Calculated properties

CoSi2(001)/Pca2_1-Hf0.5Zr0.5O2(001)/CoSi2(001) junction in short circuit with Co termination of both electrodes, 8 cation layers thick, ordered alloy, fluorite-type CoSi2 strained to match the film, abrupt interfaces, single domain, polarization referenced to cubic fluorite by LDA on r²SCAN+rVV10 geometries (remark: the same calculation in r2SCAN+rVV10 missed its lab check; the electrode is strained by up to 5.1%; includes any change in the interface's bonding) => change in electron barrier height on polarisation reversal (pointing away from the electrode minus towards it) -1.45 eV
shorted ferroelectric capacitor whose IrO2(101) electrodes meet the P4mm PbZr0.5Ti0.5O3(001) film with their O planes, 11 cation planes thick, ending in (Zr,Ti)O2, ordered alloy, rutile IrO2 strained to fit the film, abrupt single-domain model by spin-polarized r²SCAN+rVV10 on geometries relaxed without spin (remark: the same calculation in r2SCAN+rVV10 missed its lab check; the electrode is strained by up to 5.9%; an electrode reconstructed; includes any change in the interface's bonding) => change in electron barrier height on polarisation reversal (pointing away from the electrode minus towards it) 1.14 eV
short-circuited Mo(110)/wurtzite Al0.67Sc0.33N(0001)/Mo(110) capacitor, 8 cation planes thick, ordered alloy with zigzag chains of the rarer cation, at +1% biaxial strain, bcc Mo strained to fit the film, abrupt single-domain model by RPBE on r²SCAN+rVV10 geometries (remark: the same calculation in r2SCAN+rVV10 missed its lab check; includes any change in the interface's bonding) => change in electron barrier height on polarisation reversal (pointing away from the electrode minus towards it) -0.30 eV
short-circuited Pt(111)/wurtzite Al0.67Sc0.33N(0001)/Pt(111) capacitor, 8 cation planes thick, ordered alloy with zigzag chains of the rarer cation, fcc Pt strained to fit the film, abrupt single-domain model, with Nb in place of the metal of the electrode's first plane at its top interface, at the top electrode by PBEsol on r²SCAN+rVV10 geometries (remark: the same calculation in r2SCAN+rVV10 missed its lab check; an electrode reconstructed; includes any change in the interface's bonding) => change in electron barrier height on polarisation reversal (pointing away from the electrode minus towards it) -0.76 eV
short-circuited W(110)/Hf0.5Zr0.5O2(001)/W(110) capacitor with a polar Pca2_1 film, 8 cation planes thick, ordered alloy, bcc W strained to fit the film, abrupt single-domain model, polarization counted from cubic fluorite, with La in place of all the outermost cations and 1/2 O removed for each outermost cation at its top interface, at the bottom electrode by PBEsol on r²SCAN+rVV10 geometries (remark: the same calculation in r2SCAN+rVV10 missed its lab check; includes any change in the interface's bonding) => change in electron barrier height on polarisation reversal (pointing away from the electrode minus towards it) -0.45 eV
short-circuited Ir(111)/Hf0.5Zr0.5O2(111)/Ir(111) capacitor with the film in the ferroelectric Pca2_1 phase, 6 cation planes thick, ordered alloy, fcc Ir strained to fit the film, abrupt single-domain model, polarization counted from cubic fluorite, with 1/2 O added for each outermost cation at its top interface, at the bottom electrode by TASK on r²SCAN+rVV10 geometries (remark: the same calculation in r2SCAN+rVV10 missed its lab check; includes any change in the interface's bonding) => change in electron barrier height on polarisation reversal (pointing away from the electrode minus towards it) -0.11 eV
short-circuited Mo(110)/Hf0.5Zr0.5O2(001)/Mo(110) capacitor with a polar Pca2_1 film, 8 cation planes thick, ordered alloy, bcc Mo strained to fit the film, single domain, polarization counted from cubic fluorite, with In in place of all the outermost cations and 1/2 O removed for each outermost cation at its top interface, at the bottom electrode by r²SCAN+rVV10 (remark: this method missed its lab check; an interface reacted; includes any change in the interface's bonding) => change in electron barrier height on polarisation reversal (pointing away from the electrode minus towards it) 0.30 eV, effective screening length of the electrodes 0.032 angstrom
shorted capacitor of tetragonal (P4mm) PbTiO3 (001) between Ru(0001) electrodes, 11 cation planes thick, ending in TiO2, hcp Ru strained to fit the film, abrupt single-domain model by LDA on r²SCAN+rVV10 geometries (remark: the same calculation in r2SCAN+rVV10 missed its lab check; a band edge is near the Fermi level in r2SCAN+rVV10, so carriers may spill into the film; electrons in the film probably pin an interface's barrier; includes any change in the interface's bonding) => change in electron barrier height on polarisation reversal (pointing away from the electrode minus towards it) 0.12 eV
WZ Al0.86Sc0.14N(0001) between N-terminated MoN(0001) plates with no voltage across them, 8 cation layers, cation-ordered alloy with the minority species in zigzag chains, NiAs-structured MoN strained into lattice match with the film, sharp-interface monodomain model by TASK on r²SCAN+rVV10 geometries (remark: the same calculation in r2SCAN+rVV10 missed its lab check; an electrode reconstructed; sensitive to spin; includes any change in the interface's bonding) => change in electron barrier height on polarisation reversal (pointing away from the electrode minus towards it) -0.83 eV
a shorted capacitor of polar (Pca21) Hf0.5Zr0.5O2 (111) between Rh(111) electrodes, 6 cation planes thick, ordered alloy, fcc Rh strained to fit the film, abrupt single-domain model, polarization counted from cubic fluorite, with 1/2 O added for each outermost cation at its top interface, at the bottom electrode by PBEsol on r²SCAN+rVV10 geometries (remark: the same calculation in r2SCAN+rVV10 missed its lab check; includes any change in the interface's bonding) => change in electron barrier height on polarisation reversal (pointing away from the electrode minus towards it) -0.03 eV
shorted MFM stack of IrAl(110)/o-Hf0.5Zr0.5O2(001) (Pca21)/IrAl(110), idealized single-domain stack with sharp interfaces, ordered alloy film of 8 cation planes, its in-plane lattice imposed on IrAl (CsCl prototype), polarization taken as the change from cubic fluorite by RPBE on r²SCAN+rVV10 geometries (remark: the same calculation in r2SCAN+rVV10 missed its lab check; includes any change in the interface's bonding) => change in electron barrier height on polarisation reversal (pointing away from the electrode minus towards it) -0.29 eV
MFM capacitor at V = 0 (film: Pca21 Hf0.5Zr0.5O2 (001), both electrodes: TiN (111) with Ti termination), 8 cation planes thick, ordered alloy, rock-salt TiN strained to fit the film, abrupt single-domain model, polarization counted from cubic fluorite, with Ti in place of all the outermost cations at its top interface, at the bottom electrode by LDA on r²SCAN+rVV10 geometries (remark: the same calculation in r2SCAN+rVV10 missed its lab check; sensitive to spin; electrons in the film probably pin an interface's barrier; includes any change in the interface's bonding) => change in electron barrier height on polarisation reversal (pointing away from the electrode minus towards it) 0.41 eV
a shorted capacitor of polar (Pca21) ZrO2 (001) between Ti-ended TiN(111) electrodes, 8 cation planes thick, rock-salt TiN strained to fit the film, abrupt single-domain model, polarization counted from cubic fluorite, with 1 O added for each outermost cation at its top interface, at the top electrode by TASK on r²SCAN+rVV10 geometries (remark: the same calculation in r2SCAN+rVV10 missed its lab check; includes any change in the interface's bonding) => change in electron barrier height on polarisation reversal (pointing away from the electrode minus towards it) 0.18 eV
short-circuited W(110)/wurtzite ZnO(0001)/W(110) capacitor, 8 cation planes, bcc W electrodes pseudomorphically strained to the film, single domain by r²SCAN+rVV10 (remark: this method missed its lab check; an interface reacted; sensitive to the k-mesh; a band edge is near the Fermi level in r2SCAN+rVV10, so carriers may spill into the film; includes any change in the interface's bonding) => change in electron barrier height on polarisation reversal (pointing away from the electrode minus towards it) -0.18 eV, effective screening length of the electrodes -0.009 angstrom
short-circuited Mo(110)/HfO2(001)/Mo(110) capacitor with a polar Pca2_1 film, 8 cation planes thick, bcc Mo strained to fit the film, abrupt single-domain model, polarization counted from cubic fluorite, with 1/2 N added for each outermost cation at its top interface, at the top electrode by TASK on r²SCAN+rVV10 geometries (remark: the same calculation in r2SCAN+rVV10 missed its lab check; includes any change in the interface's bonding) => change in electron barrier height on polarisation reversal (pointing away from the electrode minus towards it) 0.12 eV
a shorted capacitor of wurtzite Al0.86Sc0.14N (0001) between Ni(111) electrodes, 8 cation planes thick, ordered alloy with zigzag chains of the rarer cation, fcc Ni strained to fit the film, abrupt single-domain model by PBEsol on r²SCAN+rVV10 geometries (remark: the same calculation in r2SCAN+rVV10 missed its lab check; includes any change in the interface's bonding) => change in electron barrier height on polarisation reversal (pointing away from the electrode minus towards it) -0.25 eV